First-principles data

According to r²SCAN+rVV10, the reaction O-H* + Ru(chd)(CO)3 → O-Ru(CO)3(chd·H)* (Ru(chd)(CO)3 = tricarbonyl(1,3-cyclohexadiene)ruthenium) at a full inhibitor layer of butylphosphonic acid (bound by BuPO3H2 + OH* → PC4H10O3* + H2O; 3.4 per nm²), less one molecule per cell, on amorphous SiO2 with 4.1 OH per nm² (1.45 nm² cell) (remark: not checked against measurements; one patch of a glass that a learned potential made; the slab has a lower form) has a transition-state level, with the zero of energy at the separated reactants of 1.84 eV, an activation barrier relative to the adsorbed state of 2.68 eV, a transition-state energy difference between the inhibited and uninhibited surfaces (inhibited − uninhibited, each at its best site) of 1.92 eV and an energy of the adsorbed products relative to the separated reactants of 0.55 eV.